Computed values

Task: estimate the r²SCAN result for Sc$_{3}$SiS$_{2}$ in Immm, #71.
Answer: stiffness coefficient c$_{11}$ 170 GPa, stiffness coefficient c$_{12}$ 33.8 GPa, stiffness coefficient c$_{13}$ 72.2 GPa, stiffness coefficient c$_{22}$ 227 GPa, stiffness coefficient c$_{23}$ 32.3 GPa and stiffness coefficient c$_{33}$ 174 GPa

Q: What does r²SCAN give for calcium tellurate in P2/c, #13?
A: The stiffness coefficient c$_{11}$ is 182 GPa, the stiffness coefficient c$_{12}$ is 85.1 GPa, the stiffness coefficient c$_{13}$ is 88.9 GPa, the stiffness coefficient c$_{22}$ is 140 GPa, the stiffness coefficient c$_{23}$ is 53.7 GPa and the stiffness coefficient c$_{33}$ is 229 GPa.

Task: estimate the r²SCAN result for Ir2CuB in Cmcm, #63.
Answer: stiffness coefficient c$_{11}$ 409 GPa, stiffness coefficient c$_{12}$ 234 GPa, stiffness coefficient c$_{13}$ 181 GPa, stiffness coefficient c$_{22}$ 278 GPa, stiffness coefficient c$_{23}$ 204 GPa and stiffness coefficient c$_{33}$ 518 GPa

Task: estimate the r²SCAN+rVV10 result for In$_{8}$Bi$_{3}$ in C2/m, #12.
Answer: stiffness coefficient c$_{46}$ 3.4 GPa

Task: estimate the r²SCAN result for K$_{4}$BaGe$_{3}$O$_{9}$ in C2, #5.
Answer: stiffness coefficient c$_{46}$ -0.9 GPa

Q: What does r²SCAN+U give for Ba$_{2}$V$_{3}$O$_{9}$ in P2$_{1}$, #4?
A: The stiffness coefficient c$_{44}$ is 33.4 GPa, the stiffness coefficient c$_{55}$ is 34.8 GPa, the stiffness coefficient c$_{66}$ is 37.2 GPa, the stiffness coefficient c$_{15}$ is -0.6 GPa, the stiffness coefficient c$_{25}$ is -2.5 GPa and the stiffness coefficient c$_{35}$ is -3.3 GPa.

Task: estimate the r²SCAN+U result for Cu$_{2}$Fe$_{3}$V(PO$_{4}$)$_{6}$ in P1, #1.
Answer: stiffness coefficient c$_{24}$ -8.8 GPa, stiffness coefficient c$_{25}$ -0.9 GPa, stiffness coefficient c$_{26}$ 28.7 GPa, stiffness coefficient c$_{34}$ -10.8 GPa, stiffness coefficient c$_{35}$ 19.6 GPa and stiffness coefficient c$_{36}$ 10.7 GPa

Task: estimate the r²SCAN result for Ni$_{4}$Rh$_{3}$ in C2/m, #12.
Answer: stiffness coefficient c$_{44}$ 149 GPa, stiffness coefficient c$_{55}$ 92.5 GPa, stiffness coefficient c$_{66}$ 143 GPa, stiffness coefficient c$_{15}$ -35.9 GPa, stiffness coefficient c$_{25}$ 0.5 GPa and stiffness coefficient c$_{35}$ 25.1 GPa

Task: estimate the r²SCAN result for Y$_{3}$Au$_{2}$In in P4/mmm, #123.
Answer: stiffness coefficient c$_{11}$ 120 GPa, stiffness coefficient c$_{12}$ 58.5 GPa, stiffness coefficient c$_{13}$ 66.2 GPa, stiffness coefficient c$_{33}$ 109 GPa, stiffness coefficient c$_{44}$ 39.9 GPa and stiffness coefficient c$_{66}$ 41.0 GPa

Q: What does r²SCAN+rVV10 give for C$_{7}$H$_{8}$N$_{2}$O$_{2}$ in P$\bar{1}$, #2?
A: The stiffness coefficient c$_{44}$ is 8.0 GPa, the stiffness coefficient c$_{55}$ is 6.7 GPa, the stiffness coefficient c$_{66}$ is 14.1 GPa, the stiffness coefficient c$_{14}$ is 2.6 GPa, the stiffness coefficient c$_{15}$ is -1.7 GPa and the stiffness coefficient c$_{16}$ is -5.6 GPa.

Task: estimate the r²SCAN+rVV10 result for Rb4CuAgAs2 in C2/m, #12.
Answer: stiffness coefficient c$_{46}$ -0.4 GPa

Task: estimate the r²SCAN+rVV10 result for C$_{16}$H$_{12}$CdN$_{10}$S$_{2}$ in P$\bar{1}$, #2.
Answer: stiffness coefficient c$_{24}$ -5.5 GPa, stiffness coefficient c$_{25}$ 1.7 GPa, stiffness coefficient c$_{26}$ -2.5 GPa, stiffness coefficient c$_{34}$ -9.2 GPa, stiffness coefficient c$_{35}$ 0.2 GPa and stiffness coefficient c$_{36}$ -0.6 GPa

Task: estimate the r²SCAN+rVV10 result for TiNb$_{2}$Te$_{6}$ in C2/m, #12.
Answer: stiffness coefficient c$_{44}$ 28.2 GPa, stiffness coefficient c$_{55}$ 16.5 GPa, stiffness coefficient c$_{66}$ 26.2 GPa, stiffness coefficient c$_{15}$ 5.4 GPa, stiffness coefficient c$_{25}$ 4.9 GPa and stiffness coefficient c$_{35}$ 13.4 GPa

Q: What does r²SCAN give for Tm$_{2}$Zn$_{17}$ in R$\bar{3}$m, #166?
A: The stiffness coefficient c$_{11}$ is 183 GPa, the stiffness coefficient c$_{12}$ is 60.2 GPa, the stiffness coefficient c$_{13}$ is 50.0 GPa, the stiffness coefficient c$_{33}$ is 193 GPa, the stiffness coefficient c$_{44}$ is 60.5 GPa and the stiffness coefficient c$_{14}$ is -3.0 GPa.

Q: What does r²SCAN+rVV10 give for Sr8P5Te in I-4?
A: The stiffness coefficient c$_{11}$ is 87.1 GPa, the stiffness coefficient c$_{12}$ is 20.1 GPa, the stiffness coefficient c$_{13}$ is 19.6 GPa, the stiffness coefficient c$_{33}$ is 93.9 GPa, the stiffness coefficient c$_{44}$ is 21.1 GPa and the stiffness coefficient c$_{66}$ is 18.1 GPa.

Q: What does r²SCAN give for NiB in Cmcm?
A: The stiffness coefficient c$_{11}$ is 352 GPa, the stiffness coefficient c$_{12}$ is 212 GPa, the stiffness coefficient c$_{13}$ is 217 GPa, the stiffness coefficient c$_{22}$ is 522 GPa, the stiffness coefficient c$_{23}$ is 176 GPa and the stiffness coefficient c$_{33}$ is 438 GPa.